formula, space group, functional, incompressibility [GPa]
NdMnB4, Pbam, r2SCAN meta-GGA, 170
SrPt2Au4, I4/mmm, r2SCAN meta-GGA, 137
LiPb2B5O10, P21/m, r2SCAN meta-GGA, 59
Ba3Pd7Ag2, R-3m, r2SCAN meta-GGA, 86
Sr4CrTaO8, Cmmm, r2SCAN+U, 137
Ta2FeSi2, C2/m, r2SCAN meta-GGA, 213
LaY3Al8, R3m, r2SCAN meta-GGA, 80
BiCu6O8, Fm-3m, r2SCAN meta-GGA, 139
MnSbSe2I, C2/m, r2SCAN+rVV10, 36
Sc6GeP2Te3, C2/m, r2SCAN meta-GGA, 80
Co3NiAlGe3, R3, r2SCAN meta-GGA, 184
Ca5MgPd6, Immm, r2SCAN meta-GGA, 65
Au2AgIn, Pmmn, r2SCAN meta-GGA, 112
Hf2Co4Ga3, C2/m, r2SCAN meta-GGA, 149
Mg2HfZn3, P4/mmm, r2SCAN meta-GGA, 74
Y3Se2S, P-3m1, r2SCAN meta-GGA, 88